DFT results

## a-InGaZnO₄ (low density, 5.53 g/cc), In atom (neighbours O at 2.09, 2.15, 2.18, 2.20, 2.25 and 2.26 Å; nearest metal Ga at 2.79 Å; 4.91 Å from the defect) at an O vacancy holding one H (charge 0; as H on metal; the missing O was bonded to 2 In and 1 Zn; nearest metals In at 1.9 Å, In at 2.3 Å, Zn at 2.4 Å, In at 3.2 Å and Zn at 3.3 Å)
r2SCAN results
remark: not checked against measurements; a learned potential made the glass; this method's Ga and In couplings were 30 to 70% too small in two measured radicals; the isotropic part lacks core polarization; this form is never the stable one in HSE06
¹¹⁵In hyperfine tensor average (Axx + Ayy + Azz)/3: 78.4 MHz
principal value of A(¹¹⁵In) with the smallest magnitude: 77.2 MHz
¹¹⁵In HFCC (intermediate-magnitude principal component): 78.0 MHz
principal ¹¹⁵In hyperfine coupling constant of greatest magnitude: 80.0 MHz